Calculated properties

compound & system & theory & remark & e²qQ/h (⁹¹Zr) [MHz] & atomic spin population (Voronoi partitioning) [electrons] \\
\hline
baddeleyite (zirconium oxide) & Mg–Ti defect pair (Mg$_{\mathrm{Zr}}$–Ti$_{\mathrm{Zr}}$), charge -1, spin 1/2, about C1 symmetry, nucleus: Zr with 7 O at 2.06 to 2.26 Å, 2.26 Å from the atom with the most spin & DD-PBE0 on HSE06 geometries & this charge is never the stable one & -31.6 & -0.013 \\